HN(CH3)2 adsorbed on Al-terminated γ-TiAl(110) / detailed balance with unit sticking on RPBE//rev-vdW-DF2 (remark: the same calculation in rev-vdW-DF2 missed its lab check on binding energies) / base-10 logarithm of the desorption rate constant in s⁻¹ at 200 °C: 11.9 / base-10 logarithm of the desorption rate constant in s⁻¹ at 300 °C: 12.7 / base-10 logarithm of the desorption rate constant in s⁻¹ at 400 °C: 13.3
OH/H-terminated Si(100)-(2×1) (one of each per dimer, all OH on the same side of the dimer row), MoO2Cl2 adsorbed, slab cell with a surface area of 1.18 nm² / transition-state theory on rev-vdW-DF2//r2SCAN+rVV10 (remark: not checked against measurements) / Arrhenius parameter E_a of molecular desorption at 250 °C: 0.72 eV / log10 of the first-order rate constant for molecular desorption in s⁻¹ at 150 °C: 9.5 / log10 of the first-order rate constant for molecular desorption in s⁻¹ at 250 °C: 11.1 / log10 of the first-order rate constant for molecular desorption in s⁻¹ at 350 °C: 12.2 / log10 of the first-order rate constant for molecular desorption in s⁻¹ at 450 °C: 13.0
amorphous In-Ga-Zn oxide (In:Ga:Zn = 3:1:2), Ga atom (bonded to 5 O; 2.97 Å from the defect) at interstitial H (charge +1; as a hydroxyl; nearest metals In at 2.5 Å, Zn at 2.5 Å, Zn at 2.5 Å, Ga at 2.7 Å and Ga at 3.0 Å) / r²SCAN (remark: such values missed their lab check; a learned potential made the glass; the sign means little, as η is near 1) / ⁷¹Ga quadrupole coupling constant (C_Q): 9.1 MHz / quadrupolar asymmetry parameter η_Q: 0.92
hydroxylated monoclinic ZrO2(-111), with 2.3 terminal OH, 2.3 bridging OH and 2.3 H2O per nm², etch step *Zr + *OH + HCl(g) → *Zr-Cl + H2O(g) (HCl turning OH into H2O), 1.33 nm² cell / HSE06-D3(BJ)//r2SCAN+rVV10 (remark: not checked against measurements) / reaction energy from separated reactants to separated products: -0.55 eV / reaction energy E_rxn (separated reactants to separated products, best of the sites sampled): -0.61 eV / relative energy of the adsorbed product state (separated reactants = 0): -1.64 eV / desorption energy of the gas-phase product: 1.09 eV